Simulation summary

Task: estimate the DFT-PBE result for BeEr3CrS7 in #173.
Answer: ΔHf -1.87 eV atom⁻¹